Crystal  System  Theory  Remark  Si-F distance at the transition state (a bond that the reaction forms) [Å]  F-H distance at the transition state (a bond that the reaction forms) [Å]  O-H distance at the transition state (a bond that the reaction forms) [Å]  Transition-state F-H bond length, shorter of the two bonds broken [Å]  F···H distance in the TS, longer of the two bonds that break [Å]  Silicon–oxygen separation in the transition state for the bond that breaks [Å]
a-SiO₂ slab carrying 1.4 free OH per nm² of surface  etch step (*O)SiF3 + HF(g) + HF(g) → *OH + HF(g) + SiF4(g) (HF breaking the last Si-O back bond, with a second HF as the proton's relay; once the site has reacted with 2 HF), at the Si atom initially coordinated to three F at 1.56, 1.57 and 1.58 Å and one O at 1.59 Å, breaking the 1.59 Å bond, 1.45 nm² supercell  r²SCAN+rVV10  one patch of a glass that a learned potential made; one site of one small amorphous model; the surface is metastable, as it has a lower form  1.87  1.15  1.23  1.13  1.13  1.72